Computed values

Mg4AlNbO8 (F-43m, No. 216)
functional: r2SCAN
a-axis length: 8.348 Å
crystal density: 3.940 g/cm^3
average nearest-neighbor distance: 1.895 Å

AuAlS2 (C2/c, No. 15)
functional: r2SCAN
minimum first-shell distance around Al: 2.370 Å
longest Al bond length in the first coordination shell: 2.490 Å

Hf2SnSSe5 (Cm, No. 8), +3% [010] uniaxial strain, lateral dimensions fixed
functional: PET-OMat-S+D3(BJ) (machine-learned potential)
min. optical phonon freq. at Γ (imag. as negative): 43.09 1/cm

ScIr2In (Fm-3m, No. 225), at the lattice parameters of ScNi2In
functional: r2SCAN
calculated bandgap energy: 0.00 eV

AgCuCdSnSeS3 (P1, No. 1), under biaxial strain of -3% in the (010) plane
functional: HSE06
calculated bandgap energy: 1.13 eV

MgSc2GeO6 (R3, No. 146), at the lattice parameters of MgSc2SnO6
functional: MGGAC
calculated bandgap energy: 4.86 eV

Ga6Se5S (P3m1), +2.4% uniaxial strain along [1-100]
functional: MGGAC
calculated direct gap Eg,dir: 2.070 eV

Y4Au3Li (P4/mmm, No. 123), under biaxial strain of +2.4% in the (001) plane
functional: HSE06
remark: without LO-TO splitting
top zone-centre optical mode: 323 1/cm